{"formula": "RuLa", "sg": "Pm-3m", "xc": "r2SCAN+rVV10", "density ρ [g/cm³]": 9.04, "decomposition energy ΔEd (compound minus competing phases) [meV atom⁻¹]": 190, "cohesive energy [eV/atom]": 5.49, "D(EF) [per eV per atom]": 0.66}